Computed values

- In2Ga2P3As in Pm: DFT (r2SCAN) lattice constant a 7.023 Å, lattice constant b 4.046 Å, lattice constant c 13.47 Å
- B4 MgSe, Co(Mg) center, 1 in 24: hybrid DFT (HSE06) lattice constant a 4.220 Å, lattice constant c 6.804 Å, mean distance from the doped site to its 4 nearest neighbours 2.482 Å, change in volume per atom -0.562 %